orthorhombic Y3Au4Si4 (space group Immm) by BEEF-vdW => DOS near E_F (about ±0.4 eV) 0.383 states/eV per atom
(1 1 0) cubic RhPSe surface (space group P2_13), 8.2 Å thick layer by r2SCAN meta-GGA => average nearest-neighbour interatomic distance 2.291 Å, film thickness t from the outermost nuclear positions 7.797 Å, shortest interatomic contact 2.204 Å
Cs3Cl2Br (space group P-3m1) by r2SCAN meta-GGA => volume 45 A^3/atom
trigonal aluminium (Al) (space group P31m), neutral vacancy (site 3 of 4), 54-site supercell, all Δμ = 0 relative to the elemental phases by r2SCAN meta-GGA => energy of formation 0.7 eV
MnCo3 (space group P-6m2), neutral Co-on-Mn antisite, 36-atom cell by r2SCAN meta-GGA => DOS near E_F (about ±0.4 eV) 0.922 states/eV per atom, spin polarization near the Fermi level -67.65 %, total magnetization of the cell 77.35 μB, maximum local spin moment 3.545 μB
orthorhombic NbW (space group Cmmm) by rMS-RPBEl => DOS near E_F (about ±0.2 eV) 0.631 states/eV per atom, mean Fermi speed 7.439 10⁵ m/s
Ba2GaAl4Si3 (space group P-4m2) by r2SCAN+SOC (remark: doubtful) => DOS near E_F (about ±0.4 eV) 0.304 states/eV per atom
Ti2Si (space group I4/mcm), (100) surface, 6.1 Å film by PET-MAD-S 1.6 (machine-learned potential) => specific surface energy 2.9 J/m2
rhombohedral SrCdSbBr (space group R-3m) by r2SCAN+D3(BJ) => unit-cell parameter a 4.734 Å, cell parameter along the c axis 39.34 Å
monoclinic SbVS4 (space group C2/m), sheet, layer number N = 1 by PET-OMat-S (machine-learned potential) (remark: doubtful: it includes the strain energy of another functional's geometry) => formation energy -0.5 eV per atom
hexagonal SrIrO3 (space group P6_3mc) by r2SCAN meta-GGA => DOS near E_F (about ±0.4 eV) 0.424 states/eV per atom
orthorhombic Ti3Nb2VN6 (space group Pmm2), substitutional Bi impurity at the Nb site (site 1 of 2), 1 out of 8 by DFT-LDA (remark: doubtful: it includes the strain energy of another functional's geometry) => energy of substitution 7.8 eV
tetragonal ScZrPd6 (space group P4/mmm), substitutional Hf impurity at the Zr site, 1 out of 4 by r2SCAN meta-GGA (remark: doubtful) => DOS near E_F (about ±0.4 eV) 0.304 states/eV per atom
(11-20) rhombohedral MgPbSe2 surface (space group R3m), 12.0 Å thick layer by DFT-LDA => valence band maximum below the vacuum level 5.0 eV
orthorhombic Hf2Zr4CN5 (space group Pmmm) by HSE06 hybrid DFT => DOS near E_F (about ±0.4 eV) 0.271 states/eV per atom
rhombohedral Sc8P3Te3S (space group R-3m), neutral native P interstitial, calculated in a cell of 30 atoms by r2SCAN-L => DOS near E_F (about ±0.4 eV) 0.493 states/eV per atom
trigonal BaCa2P2 (space group P-3m1) by PET-MAD-S 1.6 (machine-learned potential) => volume 31 A^3/atom
hexagonal chromium disilicide, substitutional Y impurity at the Cr site, 5.56% Y doping by r2SCAN meta-GGA => unit-cell parameter a 4.433 Å, cell parameter along the c axis 6.338 Å, mean distance between the dopant and its 10 nearest neighbours 2.635 Å, change in cell volume per atom 3.425 %
AcOH (space group R-3m), (10-10) surface, 3.6 Å film by DFT-LDA (remark: doubtful: it includes the strain energy of another functional's geometry) => specific surface energy 1.0 J/m2
SrY2S3 (space group P-3m1) by r2SCAN+SOC (remark: doubtful: it includes the strain energy of another functional's geometry) => formation energy -2.4 eV per atom
tetragonal Sr2Rh3PtGa4 (space group P-4m2), substitutional Zn impurity at the Ga site (site 2 of 3), 1 out of 16 by HSE06 hybrid DFT => energy of substitution 0.5 eV
orthorhombic YNi4Ge (space group Cmmm) by DFT-LDA => theoretical energy gap 0.0 eV
monoclinic HfGeN2O (space group Cc) by MACE-MPA-0 (machine-learned potential) => G_Hill 23.14 GPa, VRH Young's modulus 59.11 GPa, Poisson's ratio (Hill) 0.277, v_L (polycrystal) 3.622 km/s, transverse wave speed c_T in a polycrystalline solid 2.011 km/s, elastic Debye temperature θ_D 258.7 K
TiV2WN2 (space group Imm2), (010) surface, 6.3 Å film by v2-sregTM => DOS near E_F (about ±0.2 eV) 0.807 states/eV per atom